Simulation summary

Within r²SCAN-D4//ωB97X-D3(BJ), the TiI₂⁺ + I + 2e⁻ channel in electron ionization of gaseous TiI₃ (remark: not checked against measurements; includes a large, rough spin-orbit shift) is found to have a 0 K thermochemical threshold energy of 10.74 eV.
polar orthorhombic (Pca21) Hf0.5Zr0.5O2 with Y on 3.12% of the cation sites, Ga on 3.12% of the cation sites and compensating vacancies on 1.56% of the O sites (stress-free, one quasi-random Hf15Zr15YGaO63 cell, single domain, axis 1 the long one and 3 along the polarization as counted from fluorite) was studied in r2SCAN meta-GGA (remark: not checked against measurements), where its C11 equals 337 GPa, its C22 equals 393 GPa, its C33 equals 391 GPa, its C23 equals 130 GPa, its C13 equals 102 GPa and its C12 equals 137 GPa.
A C interstitial defect ($\mathrm{C_{i}}$) in beta-Ga$_{2}$O$_{3}$ (C2/m) (charge state +4, Cs symmetry) was studied in RPBE at r²SCAN's lattice (remark: further local modes may be missing), where its average C–O bond length over 3 bonds to the defect C equals 1.304 Å.
IrF$_{6}$ on the (111) surface of iridium precovered with 9.7 fluorine atoms per nm² (cell cross-section 1.03 nm^2) was studied in optB88-vdW//rev-vdW-DF2 (remark: the same calculation in rev-vdW-DF2 missed its lab check on clean surfaces), where its E$_{ad}$ (negative = bound) equals -2.42 eV and its change in E$_{ads}$ with respect to the pristine surface (positive = less strongly bound) equals 0.11 eV.
W(CO)$_{6}$ adsorbed on hydroxylated hexagonal La$_{2}$O$_{3}$(0001) with 10.0 OH per nm² (associative (non-dissociative) adsorption at 0.83 nm⁻²) was studied in RPBE-D3//r²SCAN+rVV10 (remark: not checked against measurements; one of several forms of this termination; the surface is metastable, as it has a lower form; a bond of the surface opens), where its energy of adsorption, negative when adsorption is favorable equals -1.13 eV.
Within DFT-LDA, polar orthorhombic (Pca21) Hf$_{0.5}$Zr$_{0.5}$O$_{2}$ with Ca on 3.12% of the cation sites and compensating vacancies on 1.56% of the O sites ((001) thin film under -3% epitaxial strain, equal biaxial, one Zr$_{16}$Hf$_{15}$CaO$_{63}$ SQS supercell, single-domain, Cartesian 1 along the longest lattice vector of the polar cell, 3 along +P with fluorite as the zero of polarization) (remark: not checked against measurements) is found to have a C11 of 457 GPa, a C22 of 388 GPa, a C33 of 439 GPa, a C23 of 166 GPa, a C13 of 169 GPa and a C12 of 239 GPa.
An O atom (neighbours Ga at 1.87 Å (which has 4 O), Zn at 1.95 Å (4 O), In at 2.15 Å (6 O), In at 2.24 Å (6 O)) in amorphous In-Ga-Zn oxide (In:Ga:Zn = 1:3:2) (defect-free, quenched sample 2) was studied in r²SCAN ΔSCF (remark: not checked against measurements; a learned potential made the glass), where its ΔE$_{B}$(O 1s) with respect to the pristine-film O average equals 0.21 eV.
Within PBE0-D3(BJ)/SMD//B3LYP-D4, the aqueous cleavage of the Nb-O bond of NbO(OH)2-ONbO(OH)2 (a cluster model of Nb2O5) by acid hydrolysis with H3O⁺ (3 further explicit waters, etchant at 1 mol/L, hydrolysis) (remark: this method missed its lab check; in ωB97M-V/SMD it lies below a neighboring minimum, so is no barrier from that side; includes the metal's uptake of water; the metal may hold too few waters; forms with a further bridge, which can be much lower, were left out) is found to have a G(TS) − ΣG(isolated reactants) for Nb–O bond cleavage at 25 °C of 36.9 kJ mol⁻¹.
Within rev-vdW-DF2, CHCHC adsorbed on Si-terminated PtSi(011) (axes b < a < c) is found to have a total net Bader charge summed over the adsorbate atoms of -1.53 e, a ΔΦ upon adsorption (1 adsorbate per 1.58 nm²) of -0.26 eV and a highest adsorbate normal-mode frequency (harmonic approximation) of 3067 cm^-1.
Within PBEsol on r²SCAN geometries, vacancy-assisted Ru migration in MoC (P$\bar{6}$m2) (substitutional on the Mo site, paired with V_Mo) (remark: not checked against measurements; activation energies built on it missed their lab check) is found to have a migration barrier E$_{m}$ (∥ [001]) of 3.49 eV, an upper bound on the 3D migration barrier of 3.88 eV and a peak energy of the highest impurity–vacancy exchange step, measured from the most strongly bound impurity–vacancy pair of 2.27 eV.
the sulfur–technetium neutral-atom pair in isolation (lowest-lying state found, taken as positive with the positive pole at Tc) was studied in scalar-relativistic r²SCAN, where its electric dipole moment μ(r = 2 Å) equals 3.69 D.
Fe grown pseudomorphically on Pd(111) was studied in RPBE (remark: the same calculation in r2SCAN+rVV10 missed its lab check on wetting; the slab's magnetism may be an artefact), where its incremental formation energy per atom of layer 1 vs. unstrained bulk metal (negative values indicate wetting) equals 0.35 eV, its layer 2 addition energy per atom, relative to the equilibrium bulk metal equals 0.11 eV, its layer 3 addition energy per atom, relative to the equilibrium bulk metal equals 0.19 eV, its Δγ for the first monolayer, bulk-metal reference equals 0.82 J/m2, its E$_{b}$ per atom at 1 ML vs. free atoms (positive = bound) equals 3.92 eV and its energy per atom for the first ML to go subsurface, under the outermost substrate layer equals -0.75 eV.